DFT results

crystal; symmetry; case; experiment; theory; remark; conduction-band effective mass [mₑ]
Mg4SnSiO8; P3m1, no. 156; uniaxially strained by +2% along [1-100], zero transverse strain; -; LDA; -; 0.41
BaCuTeF; P4/nmm, no. 129; in the BaCuSeF lattice; -; LDA; -; 0.33
La3Al15Si5O37; Cc, no. 9; -; -; PBEsol; doubtful: the cell isn't fully relaxed; 0.54
GaAl4AsSb4; Imm2, no. 44; pressurized to 3 GPa; -; revTPSS; -; 0.15
RuBi4Br2; I4/m; +3% biaxial strain in the (110) plane; -; rev-vdW-DF2; doubtful: the cells may differ in a second way, such as a distortion that only some of them made, so their differences needn't come from the stated change; 0.52
TlVF8; Amm2; +2% uniaxial strain along [001], other dimensions held; -; rSCAN; -; 0.59
Al3B2P5; I-4m2, no. 119; -; -; r²SCAN; -; 0.36
Zn6SSe2Te3; Pmm2, no. 25; -; -; LDA; -; 0.10
BeAg2GeO4; I-4, no. 82; -; -; LDA; -; 0.29
CH4P2O; P-421m; at 3 GPa; -; rVV10; -; 1.00
AgZnGaS3; Cm, no. 8; +2% equibiaxial strain in (001); -; mBJ; -; 0.28
cadmium telluride (CdTe); P42/mnm, no. 136; applied [001]–[110] shear of +1.12%; unstrained CdTe (zincblende, F-43m): electron mass = 0.11 m_e (300 K); HSE06; -; 0.11
pyrochlore calcium pyrotantalate; -; +2% equibiaxial strain in (001); -; HSE06; -; 0.71
FrCsNaSb; P-3m1, no. 164; -; -; PBEsol; -; 0.12
Mg4Hg4S7Se; P3m1, no. 156; -; -; HSE06; -; 0.16
K2CdSi; Cmcm; -; -; MVS; -; 0.56